{"formula": "HfN₂Zr", "sg": "P-6m2", "case": "on the lattice of ZrMoN2", "xc": "PBEsol", "electronic DOS in a window of about ±0.2 eV centered on the Fermi energy [states/eV per atom]": 0.307, "average Fermi velocity [10⁵ m/s]": 5.191}
{"formula": "Sr2BaAl", "sg": "P4mm", "xc": "HSE06", "second-order elastic constant C13 [GPa]": 10.76, "second-order elastic constant C33 [GPa]": 21.63, "second-order elastic constant C44 [GPa]": 12.80, "polycrystalline Poisson's ratio ν (Hill average)": 0.211, "longitudinal sound velocity vl (polycrystalline) [km/s]": 3.151, "isotropic aggregate VS [km/s]": 1.907}